First-principles data

When In2GaAlSb4 in Cm is calculated with PET-OMAD-S+D3(BJ) (machine-learned potential), the θD from the mean sound velocity is 214.6 K. We ran r2SCAN on a (010)-oriented Co4HfZrSi4 surface in C2/m (7.4 Å thick layer) and found that its mean nearest-neighbour (NN) spacing is 2.317 Å, its film thickness measured between the outermost atomic centers is 5.879 Å and its minimum distance between any two atoms is 2.184 Å. When cubic perovskite CsMgF3 is calculated with PBEsol, the volume per atom is 15 Å³ per atom. We ran PET-OMat-S (machine-learned potential) on RhCo2 in P-3m1 and found that its B0 is 188 GPa. When Ba2TiSnO6 in P4/mmm is calculated with PBEsol, the volume per atom is 13 Å³ per atom. When the (010) surface of Ta2TiVC4 in C2/m (4.6 Å film) is calculated with r2SCAN, the density of states within about 0.2 eV of the Fermi energy is 0.496 states/eV per atom. When a (110)-oriented NiCu surface in Pm-3m (5.9 Å thick layer) is calculated with PET-OMat-S (machine-learned potential), the surface energy σ is 1.9 J/m^2. We ran PBE+U on HfTiZr2O8 in C222 and found that its mixing enthalpy with respect to I-4m2 HfZrO4 and I-4m2 TiZrO4 is 3.186 meV atom⁻¹. We ran PBEsol on a substitutional Ag impurity at the Ge site (Ag_Ge) in GeO2 in I41/amd (1 of 10 replaced) and found that its total magnetic moment per cell is 1 Bohr magnetons and its highest spin moment of any atom is 0.332 Bohr magnetons. We ran PBE on a (11-20)-oriented Pb2CGe surface in R3m (8.2 Å thick layer) (remark: doubtful: the cells may differ in a second way, such as a distortion that only some of them made, so their differences needn't come from the stated change) and found that its density of states within about 0.2 eV of the Fermi energy is 0.399 states/eV per atom. We ran rev-vdW-DF2 on a (100)-oriented Ag2HgSiTe4 surface in I-42m (15.7 Å thick layer) (remark: doubtful: it includes the strain energy of another functional's geometry) and found that its surface energy σ is 0.4 J/m^2. We ran PBEsol on MgAl3Si8 in R-3m and found that its formation enthalpy is 0.1 eV atom⁻¹.